## Ru2SmSiN in Cmcm
DFT-PBE results
remark: 4f levels left out
theoretical band-gap energy: 0.00 eV

## KN3H2 in Cmme, start: HSE06
GW (G₀W₀@HSE06) results
theoretical band-gap energy: 5.78 eV

## MnFeCoP in F-43m
DFT-r2SCAN results
maximum on-site magnetic moment: 2.98 Bohr magnetons
saturation magnetisation μ_0M_s: 1.37 T
modulus of the electron spin polarization P(EF): 100 %
magnetic energy difference ΔE = E_other − EFM (lowest-energy other order): 143 meV per magnetic atom

## LaOI in P4/nmm
vdW-DF3-opt2 results
density: 6.03 g/cm³
formation energy ΔEcp relative to the most competing phases: -171 meV per atom

## Sr3Fe2W2O12 in P-4
r²SCAN+U results
net magnetic moment μ: 0.00 μB per atom

## titanium telluride Ti3Te in Fm-3m
DFT-r2SCAN results
density: 6.40 g/cm³
formation energy ΔEcp relative to the most competing phases: 247 meV per atom
DOS at the Fermi level: 0.25 per eV per atom

## intermetallic Mg5Au6Sn9 in R3m
DFT-r2SCAN results
density: 8.19 g/cm³
DOS at the Fermi level: 0.338 per eV per atom

## CdGeO3 in I-42d
DFT-r2SCAN results
density: 4.88 g/cm³
formation energy ΔEcp relative to the most competing phases: 127 meV per atom
E_coh: 4.21 eV/atom
observed: CdGeO3 (diopside type, C2/c): density 5.7 g/cm³ (direct density measurement)

## Ni3B4 in Immm
DFT-r2SCAN results
maximum on-site magnetic moment: 0.42 Bohr magnetons
saturation magnetisation μ_0M_s: 0.10 T
modulus of the electron spin polarization P(EF): 9 %
magnetic energy difference ΔE = E_other − EFM (lowest-energy other order): 3 meV per magnetic atom

## Zn3V4(PO4)6 in P-1
r²SCAN+U results
density: 3.95 g/cm³
formation energy ΔEcp relative to the most competing phases: -4 meV per atom

## YLu3TeSe5 in P1
optB86b-vdW results
enthalpy of formation: -1.77 eV/atom

## LaPtAl in P21/m
DFT-r2SCAN results
density: 9.12 g/cm³
formation energy ΔEcp relative to the most competing phases: 14 meV per atom
E_coh: 5.51 eV/atom
DOS at the Fermi level: 0.45 per eV per atom